Calculations on the HF + Si(OH)2(NH2)(NHSiH3) reaction yielding SiH3(NH2) + SiF(OH)2(NH2) in water (un-ionized molecules at 1 M in pure water, without explicit solvation) with ωB97M-V/SMD//B3LYP-D4 (remark: checked against only a few measurements; the continuum hydrates HF too weakly) yield a Gibbs energy of reaction at 25 °C of -77.0 kJ/mol and an electronic energy of reaction of -68.4 kJ/mol.
With ωB97M-V/SMD//B3LYP-D4, we obtain for the aqueous reaction HF + Si(OH)3(OGe(OH)3) → SiF(OH)3 + Ge(OH)4 (undissociated molecules at 1 mol/L in pure water, no explicit solvent) (remark: checked against only a few measurements; the continuum hydrates HF too weakly) a Gibbs energy of reaction at 25 °C of -38.8 kJ/mol and an electronic energy of reaction of -24.8 kJ/mol.
Calculations on the H2O + SiH(SiH3)2(OSiH3) reaction yielding Si(OH)(SiH3)2(OSiH3) + H2 in water (un-ionized molecules at 1 M in pure water, without explicit solvation) with ωB97M-V/SMD//B3LYP-D4 (remark: checked against only a few measurements) yield a Gibbs energy of reaction at 25 °C of -73.6 kJ/mol and an electronic energy of reaction of -61.5 kJ/mol.
Calculations on the aqueous reaction HF + H6O9Si3 (SMILES O[Si]1(O)O[Si](O)(O)O[Si](O)(O)O1) → Si(OH)3(OSi(OH)2(OSiF(OH)2)) (un-ionized molecules at 1 M in pure water, without explicit solvation) with ωB97M-V/SMD//B3LYP-D4 (remark: checked against only a few measurements; the continuum hydrates HF too weakly) yield a Gibbs energy of reaction at 25 °C of -16.0 kJ/mol and an electronic energy of reaction of -52.6 kJ/mol.
With r2SCAN-D4/SMD//B3LYP-D4, we obtain for the HF + SnH3(SiH3) reaction yielding SiH3F + SnH4 in water (un-ionized molecules at 1 M in pure water, without explicit solvation) (remark: checked against only a few measurements; the continuum hydrates HF too weakly) a Gibbs energy of reaction at 25 °C of -87.2 kJ/mol.
Calculations on the HCl + InCl2(AsH2)(H2O) reaction yielding AsH3 + InCl3(H2O) in water (un-ionized molecules at 1 M in pure water, without explicit solvation) with LC-ωPBE-D3(BJ)/SMD//B3LYP-D4 (remark: checked against only a few measurements) yield a Gibbs energy of reaction at 25 °C of -35.2 kJ/mol.
With PBE0-D3(BJ)/SMD//B3LYP-D4, we obtain for the solution-phase process H2O2 + [B(OH)4]⁻ → H2O + [B(OH)3(OOH)]⁻ (solvent: water) (un-ionized molecules at 1 M in pure water, without explicit solvation) (remark: checked against only a few measurements) a Gibbs energy of reaction at 25 °C of -12.1 kJ/mol.
With r2SCAN-D4/SMD//B3LYP-D4, we obtain for the reaction in water with H2O2 and Ti(OH)3(OTiF(OH)2) as reactants and TiF(OH)2(OOH) and Ti(OH)4 as products (un-ionized molecules at 1 M in pure water, without explicit solvation) (remark: checked against only a few measurements) a Gibbs energy of reaction at 25 °C of 0.2 kJ/mol.
Calculations on H3PO4 + Si(OH)2(CH2Cl)(OSiH3) = Si(OH)2(CH2Cl)(OP(O)(OH)2) + SiH3(OH) (aqueous, forward reaction) (un-ionized molecules at 1 M in pure water, without explicit solvation) with LC-ωPBE-D3(BJ)/SMD//B3LYP-D4 (remark: checked against only a few measurements) yield a Gibbs energy of reaction at 25 °C of 10.7 kJ/mol.
With DLPNO-CCSD(T)/CBS//B3LYP-D4 plus ωB97M-V/SMD solvation, we obtain for the reaction of Si(OH)3(NH2) with H2SO4 in aqueous solution to form NH3 and Si(OH)3(OS(O)2(OH)) (un-ionized molecules at 1 M in pure water, without explicit solvation) (remark: checked against only a few measurements) a Gibbs energy of reaction at 25 °C of -31.8 kJ/mol.
Calculations on the reaction in water with NH3 and Si(OH)3(OAl(OH)2(H2O)) as reactants and Si(OH)4 and Al(OH)2(NH2)(H2O) as products (un-ionized molecules at 1 M in pure water, without explicit solvation) with ωB97M-V/C-PCM//B3LYP-D4 (remark: checked against only a few measurements) yield a Gibbs energy of reaction at 25 °C of -2.2 kJ/mol.
With PBE0-D3(BJ)/SMD//B3LYP-D4, we obtain for the solution-phase process H2O + [Al(OH)3(NH2)]⁻ → NH3 + [Al(OH)4]⁻ (solvent: water) (un-ionized molecules at 1 M in pure water, without explicit solvation) (remark: checked against only a few measurements) a Gibbs energy of reaction at 25 °C of -73.1 kJ/mol.